Calculated properties

Fe5Co2Ni3 (space group P4/mmm) by EAM (force field) -> bulk modulus 140 GPa
LaYH$_6$O$_6$ (space group P$\bar{6}$, No. 174) by MACE-MPA-0 (machine-learned potential) (remark: doubtful: the cell is unstable against strain in DFT) -> bulk modulus 68 GPa
Li$_2$AgGe (space group Fm$\bar{3}$m, No. 225) by PBEsol -> bulk modulus 53 GPa
1T-SnSSe by PBE+D3(BJ) -> bulk modulus 35 GPa
PbSnSTe (space group Cm, No. 8) by MACE-MPA-0 (machine-learned potential) -> bulk modulus 31 GPa
In$_4$GaYN$_6$ (space group Cm, No. 8) by PET-MAD-S 1.6 (machine-learned potential) -> bulk modulus 137 GPa
YIn2N3 (space group P-3m1) by LDA -> bulk modulus 186 GPa
ScCu (space group Pm$\bar{3}$m, No. 221), constrained to the ScAg lattice by PBE -> bulk modulus 41 GPa
Hf$_3$W$_2$N$_5$ (space group R$\bar{3}$m, No. 166) by MACE-MPA-0 (machine-learned potential) -> bulk modulus 283 GPa
TiCrC$_2$ (space group R$\bar{3}$m, No. 166) by PET-OMat-S (machine-learned potential) -> bulk modulus 230 GPa
ordered Si$_{0.5}$Ge$_{0.5}$ (space group P3m1, No. 156) by PBEsol -> bulk modulus 82 GPa
ordered PbSe$_{0.5}$Te$_{0.5}$ (space group P4/mmm, No. 123), at a pressure of 1.5 GPa by PBEsol -> bulk modulus 55 GPa
Ag3TaSe2Te2 (space group Cmm2) by PET-OMat-S (machine-learned potential) -> bulk modulus 19 GPa
ordered Cd$_{0.5}$Zn$_{0.5}$S$_{0.5}$Se$_{0.5}$ (space group R3m, No. 160) by PET-OMAD-S (machine-learned potential) -> bulk modulus 61 GPa
ordered Ga$_{0.5}$Al$_{0.5}$Sb$_{0.75}$As$_{0.25}$ (space group R3m, No. 160) by MACE-MPA-0 (machine-learned potential) -> bulk modulus 52 GPa
IrCoNiSi$_6$ (space group I4mm, No. 107) by MACE-MPA-0 (machine-learned potential) -> bulk modulus 176 GPa